First-principles data

* extra Mn atom in organosilicate low-k glass (SiCOH) with one methyl group bonded to each Si, charge 0, mean over cells: HSE06 on r2SCAN geometries (remark: not checked against measurements; the glass is a bond-switching model; an electronic state is unsure) migration barrier over 10 Å from the lowest-energy site 2.59 eV
* α-Ga$_2$O$_3$:Sb (R-3c) with Sb_Ga on 3.12% of Ga sites, 1.3×10²¹ cm⁻³, periodic array of neutral dopants, at the undoped r2SCAN lattice, no spin-orbit coupling: TASK on r2SCAN geometries (remark: not checked against measurements) shift caused by doping in the lowest of the levels split from the top of the valence band -0.084 eV, spectral weight (SW) of the lowest of the levels split from the top of the valence band 9 %, energy of the second-lowest VBM-derived level in the doped crystal relative to the undoped VBM 0.004 eV, spectral weight of the second-lowest sublevel of the split valence band edge 83 %